surface reaction BN(ads) → B(ads) + N(ads) on Si-terminated NbSi₂(101̄2) by rev-vdW-DF2 (remark: this method missed its lab check; the surface itself rearranges) -> activation barrier from the adsorbed reactant 0.94 eV
CH₃CH(CH₃)O ligand detachment from Ti(CH₃CH(CH₃)O)(NH₂)* to give Ti(NH₂)* and CH₃CH(CH₃)O* on the N/Ti termination of TiN(100) by RPBE//rev-vdW-DF2 (remark: the saddle has no imaginary mode on a rigid slab) -> activation barrier from the adsorbed reactant 2.27 eV
reaction Rh(acac)(CO)2* → Rh(CH3C(O)CHC(CH2)O)(CO)2* + H* on Rh(111) precovered with 1.3 acac per nm², 1.57 nm² cell, acac: acetylacetonate by optB88-vdW//rev-vdW-DF2 (remark: the same calculation in rev-vdW-DF2 missed its lab check on clean surfaces' barriers) -> activation barrier from the adsorbed reactant 0.58 eV, energy of the transition state relative to the gas-phase reactant -2.72 eV, energy of the transition state less that on the clean surface, both relative to the gas 0.12 eV
SiH₃CH₂CHCH₂(ads) → SiH₂CH₂CHCH₂(ads) + H(ads) on Si-terminated CoSi₂(111) by rev-vdW-DF2 (remark: this method missed its lab check) -> activation barrier from the adsorbed reactant 0.52 eV, energy of the transition state relative to the gas-phase reactant -0.18 eV
reaction Al(CH3)(Cp)* → Al(Cp)* + CH3* on Al/Ni-terminated NiAl(110) by optB88-vdW//rev-vdW-DF2 (remark: the same calculation in rev-vdW-DF2 missed its lab check) -> activation barrier from the adsorbed reactant 0.34 eV
surface reaction cyclo[C(CHC)CCHCHCH](ads) → cyclo[C(CHC)CCCHCH](ads) + H(ads) on Ir(111) by r²SCAN+rVV10//rev-vdW-DF2 (remark: the same calculation in rev-vdW-DF2 missed its lab check) -> activation barrier from the adsorbed reactant 1.16 eV
Mo(OH)Cl₄* dissociation to MoOCl₄* + H* at the (110) surface of molybdenum by r²SCAN+rVV10//rev-vdW-DF2 (remark: the same calculation in rev-vdW-DF2 missed its lab check; further bonds break past the saddle) -> activation barrier from the adsorbed reactant 0.94 eV
dissociation of adsorbed BH₂OC(CH₃)(CHC(CH₃)(O)) into adsorbed BHOC(CH₃)(CHC(CH₃)(O)) and an adsorbed H atom on the (101̄1) surface of Ru by r²SCAN+rVV10//rev-vdW-DF2 (remark: the same calculation in rev-vdW-DF2 missed its lab check; further bonds break past the saddle; the top lies below the separated reactants or products) -> activation barrier from the adsorbed reactant -0.05 eV, energy of the transition state relative to the gas-phase reactant -3.50 eV
CH₂CHNCH₂(ads) → CH₂CNCH₂(ads) + H(ads) on Si-terminated NiSi₂(111) by RPBE//rev-vdW-DF2 -> activation barrier from the adsorbed reactant 1.41 eV, energy of the transition state relative to the gas-phase reactant 0.38 eV
bond cleavage in SiFCH₃* yielding CH₃* and SiF* on a hexagonal MoSi₂(101̄1) surface terminated by Si atoms by optB88-vdW//rev-vdW-DF2 (remark: the same calculation in rev-vdW-DF2 missed its lab check) -> activation barrier from the adsorbed reactant 1.18 eV
the reaction Co(Cp)* → Co(cyclo[CCHCHCHCH])* + H* on Al/Co-terminated CoAl(110) by RPBE//rev-vdW-DF2 (remark: may include the slab's own magnetism) -> activation barrier from the adsorbed reactant 1.37 eV
the reaction SiI2* → SiI* + I* on Ni/Si-terminated NiSi(010) (axes b < a < c) by r²SCAN+rVV10//rev-vdW-DF2 (remark: the same calculation in rev-vdW-DF2 missed its lab check) -> activation barrier from the adsorbed reactant 0.27 eV, energy of the transition state relative to the gas-phase reactant -3.33 eV
transfer of one hydrogen atom from adsorbed CH₂C(CH)NH₂ to the Mo/N-terminated β-Mo₂N(001) surface to leave adsorbed CH₂C(C)NH₂ by rev-vdW-DF2 (remark: this method missed its lab check; the program warned about an electronic state) -> activation barrier from the adsorbed reactant 0.32 eV
elementary step CH₃N(CH)CH₂* → CH₃N(C)CH₂* + H* on the Ni-terminated (100) surface of δ-Ni₂Si (axes b < a < c) by rev-vdW-DF2 (remark: this method missed its lab check) -> activation barrier from the adsorbed reactant 0.90 eV
reaction HMe-amd* → Me-amd* + H* on Al-terminated RuAl(100), HMe-amd: N,N'-dimethylacetamidine, Me-amd: N,N'-dimethylacetamidinate by r²SCAN+rVV10//rev-vdW-DF2 (remark: the same calculation in rev-vdW-DF2 missed its lab check) -> activation barrier from the adsorbed reactant 0.79 eV, energy of the transition state relative to the gas-phase reactant -1.14 eV
the reaction OCHNCHC(O)O* → OCHNCHCO* + O* on Cu(111) by rev-vdW-DF2 (remark: this method missed its lab check) -> activation barrier from the adsorbed reactant 0.95 eV
reaction CoCp(CO)2* → Co(cyclo[CCHCHCHCH])(CO)2* + H* on Co(0001) by RPBE//rev-vdW-DF2 (remark: a lower path, on which other bonds change too, may exist) -> activation barrier from the adsorbed reactant 1.12 eV, energy of the transition state relative to the gas-phase reactant 0.65 eV
surface reaction OH(ads) → H(ads) + O(ads) on Si-terminated Mo₃Si(110) by RPBE//rev-vdW-DF2 -> activation barrier from the adsorbed reactant 1.25 eV
bond scission of adsorbed SiBrN(CH₃)₂ that gives N(CH₃)₂* and SiBr* on Si-terminated C54-type TiSi₂(111) by rev-vdW-DF2 (remark: this method missed its lab check) -> activation barrier from the adsorbed reactant 0.53 eV
SiClI₂_ad → SiI₂_ad + Cl_ad on PtSi (011) (Si-terminated, axes b < a < c) by optB88-vdW//rev-vdW-DF2 (remark: the same calculation in rev-vdW-DF2 missed its lab check; a bond is so stretched that an adsorbate may be little more than its pieces; an earlier saddle may be higher; further bonds break past the saddle) -> activation barrier from the adsorbed reactant 0.04 eV
CH₂NH(a) → CHNH(a) + H(a) on RhAl(110)-Al/Rh by rev-vdW-DF2 (remark: this method missed its lab check) -> activation barrier from the adsorbed reactant 0.31 eV, energy of the transition state relative to the gas-phase reactant -1.07 eV
W(CO)₂(ads) → W(CO)(ads) + CO(ads) on Si-terminated t-WSi₂(112) by r²SCAN+rVV10//rev-vdW-DF2 (remark: the same calculation in rev-vdW-DF2 missed its lab check; the top lies below the separated reactants or products) -> activation barrier from the adsorbed reactant 1.45 eV
reaction H2* → 2 H* on Si-terminated MnP-type RhSi(011) (axes b < a < c) by optB88-vdW//rev-vdW-DF2 (remark: the same calculation in rev-vdW-DF2 missed its lab check; DFT didn't follow the whole path) -> activation barrier from the adsorbed reactant 0.32 eV, energy of the transition state relative to the gas-phase reactant 0.25 eV
CH₃CH₂CH₂* dissociation to CH₃CHCH₂* + H* on the (110) face of the γ phase of TiAl, Al-terminated by optB88-vdW//rev-vdW-DF2 (remark: the same calculation in rev-vdW-DF2 missed its lab check) -> activation barrier from the adsorbed reactant 0.95 eV
*Al(N(CH₃)₂)2I → *Al(N(CH₃)₂)2 + *I over θ-CuAl₂(001) (Al-terminated) by rev-vdW-DF2 (remark: this method missed its lab check) -> activation barrier from the adsorbed reactant 0.67 eV, energy of the transition state relative to the gas-phase reactant -2.18 eV
the reaction Sc(N(CH3)2)2* → Sc(CH3NCH2)(N(CH3)2)* + H* on Al/Sc-terminated Al3Sc(111) by rev-vdW-DF2 (remark: this method missed its lab check) -> activation barrier from the adsorbed reactant 0.82 eV
ring opening of cyclic C6* to a C6* chain on the Al-terminated Al₃Ta(110) surface, chain-C6: a chain of bare carbon atoms, ring-C6: a ring of bare carbon atoms by rev-vdW-DF2 (remark: this method missed its lab check; the surface itself rearranges) -> activation barrier from the adsorbed reactant 0.79 eV
H loss from CH₂CCH* to give CH₂CC* and H* on the N-terminated (101̄1) facet of epsilon-TaN by optB88-vdW//rev-vdW-DF2 (remark: the same calculation in rev-vdW-DF2 missed its lab check) -> activation barrier from the adsorbed reactant 1.05 eV
elementary step SiHN(CH₃)₂* → N(CH₃)₂* + SiH* on the Ru/Si-terminated (110) surface of RuSi in the CsCl structure type by r²SCAN+rVV10//rev-vdW-DF2 (remark: the same calculation in rev-vdW-DF2 missed its lab check) -> activation barrier from the adsorbed reactant 1.12 eV
decomposition of adsorbed HCOOH to adsorbed HCO and adsorbed OH on the Ni(111) surface by r²SCAN+rVV10//rev-vdW-DF2 (remark: the same calculation in rev-vdW-DF2 missed its lab check) -> activation barrier from the adsorbed reactant 0.52 eV, energy of the transition state relative to the gas-phase reactant -0.32 eV